We ran DD-r²SCANH with spin-orbit coupling on Ag3VO4 [C2/c] and found that its excess of the least direct gap over the band gap by DD-r2SCANH is 0.42 eV. When trigonal Dy2O2S (dysprosium oxysulfide) [P-3m1, no. 164] is calculated with DD-r²SCANH (remark: 4f levels left out), the excess of the least direct gap over the band gap by DD-r2SCANH is 0.27 eV.